r2SCAN+rVV10 predicts that monoclinic P21/c ZrO2 with 3.12% cation-site Mn doping and 1.56% of O sites vacant for charge compensation (relaxed lattice parameters and positions (zero stress), one Zr31MnO63 SQS, no configurational averaging) has a mean Born effective charge of Mn of 2.43 e, a mean Born effective charge of Zr of 5.28 e and a mean Born effective charge of O of -2.63 e.